Calculated properties

| formula | symmetry | system | method | remark | result |
|---|---|---|---|---|---|
| MgHfAs₂ | R3m | - | r²SCAN+SOC | - | theoretical energy band gap 0.00 eV |
| CuV₂F₁₂ | - | O_{F} defect (site 6 of 6) in a sheet, 2.08% O | PBEsol | doubtful | work function φ 8.15 eV |
| K2NbCl2Br4 | C2/m | - | PET-MAD-S 1.6 (machine-learned potential) | without LO-TO splitting | ω_max(Γ) 316 cm^-1 |
| HfZrCN | I4̄m2 | B_{C} defect, 1 in 8 | PET-OMat-S (machine-learned potential) | - | substitution energy E_sub 0.83 eV |
| stannite Cu2HgGeTe4 | I-42m | (100) surface, 12.3 Å film | LDA | doubtful: it includes the strain energy of another functional's geometry | γ_surf 0.65 J m-2 |
| Na₂ThAs₂ | P3̄m1 | neutral Va_{Th} defect, 45-atom cell, from the pure elements | HSE06 | doubtful: it includes the strain energy of another functional's geometry | formation energy E_f 8.29 eV |
| Ag₃InGa₃ | P6₃/mmc | (0001) surface, 11.9 Å film | SG4 | doubtful | N(E) within ~0.2 eV of EF 0.463 states/eV per atom |
| Mg₂HgZnS₄ | P3m1 | (112̄0) surface, 6.0 Å film | HSE06 | - | theoretical direct band gap 3.175 eV |
| Ta₂NbV₂N₅ | P3m1 | - | HSE06 | - | N(E) within ~0.4 eV of EF 0.048 states/eV per atom |
| RhNiSi₄ | R3̄m | (112̄0) surface, 3.9 Å film | r2SCAN | - | theoretical energy band gap 0.00 eV |
| Sc₄Au₂CuGa | R3̄m | - | r2SCAN | - | N(E) within ~0.4 eV of EF 0.671 states/eV per atom |
| Cd₂Hg₃S₃Se₂ | Imm2 | - | PET-MAD-S 1.6 (machine-learned potential) | - | GH 13.42 GPa; E_VRH 37.06 GPa; Poisson's ratio from the Hill-averaged bulk and shear moduli 0.381; speed of sound (longitudinal, polycrystalline) 3.255 km s⁻¹; polycrystalline transverse sound velocity 1.427 km s⁻¹; θD from elastic constants 159.4 K |